Simulation summary

## an adlayer of NO on Si/Ti-terminated Ti5Si3(0001), 1.44 nm² cell
RPBE//rev-vdW-DF2 results
remark: not checked against measurements; the surface itself rearranges; at best metastable in rev-vdW-DF2; the program warned about an electronic state; may be far too high, as forms that rebuild the surface were set aside
mean energy of adsorption per adsorbed species at 9.0 nm⁻² (more negative = stronger binding, zero = unbound): -1.74 eV